Computed values

Calculations on La on Ta's site in a stack of amorphous Al2O3 between TaN(001) electrodes with 4.8 more O per nm² (0.8 Å from the electrode's outer plane at interface 1, at a site bonded to 5 N + 1 O, 8.0×10¹³ per cm²) with DFT-PBEsol (remark: one site in one model) yield a Bader charge of the La atom of 1.93 e.

With DFT (r2SCAN), we obtain for a lanthanum-for-silicon substitution in zircon-type hafnium orthosilicate a Bader charge of the La atom (defect charge +3) of 2.09 e, a Bader charge of the La atom (defect charge +1) of 2.09 e and a Bader charge of the La atom (defect charge -1) of 2.06 e.